Calculated properties

| formula | space group | functional | result |
|---|---|---|---|
| Cs2HgS2 | C2/m | r²SCAN+rVV10 | E_form -1.02 eV per atom |
| ZrPt3Si | P4/nmm | DFT-r2SCAN | calculated band gap 0.00 eV |
| SrNbVO6 | P212121 | DFT-r2SCAN | cell volume per atom 12.6 Å^3/atom |
| KSr3RuO6 | R-3c | DFT-r2SCAN | largest local moment 1.57 Bohr magnetons; saturation magnetic polarisation Js 0.00 T; magnetic energy difference ΔE = E_other − EFM (lowest-energy other order) -14 meV per magnetic atom |